Calculated properties

Pca2_1 HfO2 (011) slab in vacuum (8 cation layers), polar axis: c, substitution: 3 O → 2 N, substitutions per face per cell: 1, cell area: 37 Å² by r2SCAN+rVV10 (remark: not checked against measurements) → polymorph energy of the bulk from which the slab was cut, measured from the monoclinic (P21/c) bulk 44.8 meV per cation, vacuum level difference between the polar faces (positive minus negative) -1.16 eV
a free-standing (010) film of 6 cation layers cut from polar orthorhombic (Pca21) ZrO2, polar axis c, with 1 × (O added as a peroxide) on each face per 27 Å² cell by HSE06 on r2SCAN+rVV10 geometries (remark: not checked against measurements) → surface energy per unit area (mean of both faces, relative to the crystal and free O2 at 0 K) 1.90 J/m2, relative energy ΔE taking the bulk m-phase (P21/c) and isolated O2 at 0 K as zero 592.1 meV per cation, polymorph energy of the bulk from which the slab was cut, measured from the monoclinic (P21/c) bulk 62.7 meV per cation, ΔE per O added as peroxide (from bare film + O2, ΔE < 0 favourable) 0.256 eV, magnitude of the vacuum potential step across the slab 0.00 eV, ionisation potential shift relative to the clean slab (measured from the bulk valence band maximum, averaged over the two faces) 0.04 eV
CMo2 [Pbcn, No. 60], vacancy-mediated aluminum diffusion, Mo-site substitution plus Mo vacancy, a < c < b cell convention, element-rich limits at the elemental phases or spontaneous vacancy onset, ignoring other compounds by DFT-r2SCAN (remark: this method missed its lab check; diffusion in real samples may be far faster) → Q with thermal equilibrium vacancies (Mo-rich limit) 5.05 eV, Q with thermal equilibrium vacancies (C-rich limit) 4.79 eV
4H-CSi, vacant silicon site next to a phosphorus atom occupying a silicon lattice site, 4H polytype, charge -3, on the Si site with 4 C at 1.88 to 1.89 Å and the Si site with 4 C at 1.89 to 1.90 Å by DFT-r2SCAN → average partial charge from Bader analysis of 2 silicon atoms 3.4 Å away from the defect center 2.75 e, Bader partial charge q on one carbon atom lying 3.4 Å from the defect center -2.63 e, average partial charge from Bader analysis of 2 silicon atoms 4.0 Å away from the defect center 2.75 e